DFT results

formula; symmetry; method; cell volume per atom [Å^3/atom]
Ga2Al2Sr; P-3m1, trigonal; PBE; 24.8